First-principles data

crystal	symmetry	case	method	result
ordered Sc₀.₁₂₅Al₀.₈₇₅N	Cm	strained +4.5% in shear between [100] and [001]	GGA-PBEsol	computed band gap E_g 3.85 eV
AlIn₂P₂As	I4̄m2	at the lattice parameters of In₂GaP₂As	GGA-PBE	computed smallest direct gap 0.937 eV
ZnHgTe2	P-4m2	+1% biaxial strain in the (001) plane	Stillinger-Weber (force field)	volume per atom 31.2 Å^3/atom
CdSnO2	Imma	-	PBE+D3(BJ)	volume per atom 17.0 Å^3/atom